DFT results

* tantalum at the Σ5 (310)[001] symmetric tilt grain boundary in fcc copper, solute replacing Cu at 1.1 Å from the GB plane, coverage of 1 atom per 0.81 nm²: r²SCAN (remark: this method missed its lab check) energy change on moving the solute from a substitutional site in bulk Cu to the segregation site 0.12 eV